DFT results

According to HSE06@PBE, AgAlAs₂P₂ (space group C2) (pressurized to 1.5 GPa) has a calculated smallest direct gap of 1.880 eV.
At the HSE06 level, ordered Ge₀.₅Sn₀.₅O₂ (space group Cmmm) shows a calculated smallest direct gap of 2.451 eV.
According to PBE, GeTiO₄ (space group Cmmm) (in the unit cell of GeSiO₄) has a calculated smallest direct gap of 1.461 eV.
At the HSE06@PBE level, Al2SeS (space group P-3m1) shows a calculated smallest direct gap of 3.131 eV.
According to HSEsol, CaFCl (space group P4/nmm) (in the unit cell of SrFCl) has a calculated smallest direct gap of 6.424 eV.
According to GFN1-xTB (tight binding), AlB₇N₈ (space group Imm2) (pressurized to 6 GPa) has a calculated smallest direct gap of 1.108 eV.
At the HSE06@PBE level, ordered GeSe₀.₇₅Te₀.₂₅ (space group Pm) shows a calculated smallest direct gap of 1.204 eV.
At the HSE06 level, AlBAs₂ (space group R3m) shows a calculated smallest direct gap of 1.353 eV.